Calculations on PdNi$_2$Al in P4/mmm (under 5 GPa) with r2SCAN yield a unit-cell edge length a of 3.592 Å, a cell length c of 3.692 Å, a mass per unit volume of 8.742 g/cm³, a ⟨d$_{NN}$⟩ of 2.540 Å, a shortest Pd–X distance (X in the first shell) of 2.540 Å and a distance from Pd to its farthest first-shell neighbor of 2.576 Å.